According to AM05, CuRhF6 in R-3, rhombohedral has a largest local spin magnetic moment μ_spin of 0.686 μB.

At the HSE06+D3(BJ) level, a sheet of NpSeO5 in P2_1/m, monoclinic (1 layer thick) shows a largest local spin magnetic moment μ_spin of 0.817 μB.

According to r2SCAN, Mg2IrInO6 in R3, rhombohedral (remark: not the ground state) has a largest local spin magnetic moment μ_spin of 0.981 μB.

At the r2SCAN level, a RbLiRhF6(11-20) slab in P312, trigonal (5.3 Å thick) shows a largest local spin magnetic moment μ_spin of 0.577 μB.

According to PBEsol, Rb4IrO4 in I4/m, tetragonal (remark: not the ground state) has a largest local spin magnetic moment μ_spin of 1.285 μB.

According to r2SCAN, a neutral K vacancy in CsKAgSb in Ama2, orthorhombic (32-atom simulation cell) has a largest local spin magnetic moment μ_spin of 0.109 μB.

At the HSE06 level, C on the O site (site 4 of 5) in triclinic CaGe2O5 (10% C doping) (remark: doubtful: two programs disagree under PBEsol) shows a largest local spin magnetic moment μ_spin of 1.061 μB.

At the LDA level, a neutral Cd vacancy (site 5 of 5) in Cd5ZnS5Te in P3m1, trigonal (36-atom simulation cell) shows a largest local spin magnetic moment μ_spin of 0.000 μB.

According to HISS, a neutral Ni vacancy (site 1 of 2) in FePdNi6 in P-6m2, hexagonal (24-atom simulation cell) has a largest local spin magnetic moment μ_spin of 3.382 μB.

At the TM level, Na2IrF6 in P-31m, trigonal shows a largest local spin magnetic moment μ_spin of 0.730 μB.

At the r2SCAN level, Pd on the Rh site in K4RhO5 in I4, tetragonal (on 1 of 4 sublattice sites) shows a largest local spin magnetic moment μ_spin of 1.256 μB.

At the PBEsol level, Cl on the O site (site 1 of 3) in SrNb2O6 in C2/m, monoclinic (on 1 of 18 sublattice sites) (remark: doubtful: two programs disagree under PBEsol) shows a largest local spin magnetic moment μ_spin of 0.574 μB.

According to HSE03, HfNbV2O8 in Cm has a largest local spin magnetic moment μ_spin of 1.415 μB.

At the r2SCAN+D3(BJ) level, a sheet of VS2 in Cmce, orthorhombic (1 layer thick) shows a largest local spin magnetic moment μ_spin of 1.041 μB.

At the r2SCAN level, a LiVTiSe4(010) slab in Cm, monoclinic (8.7 Å thick) (remark: doubtful) shows a largest local spin magnetic moment μ_spin of 1.771 μB.

At the r2SCAN level, Ca3CePd4 in P4/mmm, tetragonal shows a largest local spin magnetic moment μ_spin of 0.660 μB.

According to PBEsol, a matlockite-type GdOCl(100) slab (3.9 Å thick) has a largest local spin magnetic moment μ_spin of 6.818 μB.

According to HSE06, La3Cr2N6 in I4/mmm, tetragonal (remark: doubtful) has a largest local spin magnetic moment μ_spin of 1.507 μB.

According to PBEsol, a Sn2NiF6(10-10) slab in P-3, trigonal (10.1 Å thick) has a largest local spin magnetic moment μ_spin of 1.641 μB.

At the vdW-DF-C09 level, a MnAlSi(110) slab in I4mm, tetragonal (4.2 Å thick) shows a largest local spin magnetic moment μ_spin of 2.044 μB.

According to HISS, a Tl2MnSnTe4(100) slab in I-42m, tetragonal (8.4 Å thick) (remark: not the ground state) has a largest local spin magnetic moment μ_spin of 4.691 μB.

According to optB88-vdW, orthorhombic CuGeO3 in Pmma, orthorhombic (remark: not the ground state) has a largest local spin magnetic moment μ_spin of 0.001 μB.

According to PBEsol+SOC, CuCrGeS4 in C2/m, monoclinic has a largest local spin magnetic moment μ_spin of 2.627 μB and a largest magnitude of the atomic orbital moment μL of 0.021 μB.

At the EV93 level, Pb on the Bi site in Bi2O2S in C2/c, monoclinic (on 1 of 16 sublattice sites) shows a largest local spin magnetic moment μ_spin of 0.157 μB.

At the HSE06 level, the (001) surface of CoGeO3 in C2/c (4.9 Å film) shows a largest local spin magnetic moment μ_spin of 2.616 μB.

According to HSE06, Se substituting for Br (next to 2 K and 2 Sr) in KSrBr3 in Cmcm (1 in 18) (remark: doubtful) has a largest local spin magnetic moment μ_spin of 0.762 μB.

According to PBEsol, a CrSnO4(100) slab in I-4m2, tetragonal (7.6 Å thick) has a largest local spin magnetic moment μ_spin of 1.681 μB, a density of states N(E) averaged over approximately EF ± 0.2 eV of 0.244 states/eV per atom and a spin polarization around the Fermi energy of 99.99 %.

According to r2SCAN, ZnMnAsO in P4/nmm, tetragonal has a largest local spin magnetic moment μ_spin of 3.871 μB.

According to HSE06, a CsCaMnCl6(100) slab in C2, monoclinic (6.9 Å thick) has a largest local spin magnetic moment μ_spin of 3.775 μB.

According to HSE06, the (11-20) surface of ScVO3 in R-3 (5.1 Å film) has a largest local spin magnetic moment μ_spin of 2.005 μB.

At the r2SCAN+rVV10 level, BaCoS2O8 in C2/m, monoclinic shows a largest local spin magnetic moment μ_spin of 2.664 μB.

At the SCAN+rVV10 level, Ba2PrSbO6 in R-3 shows a largest local spin magnetic moment μ_spin of 1.850 μB.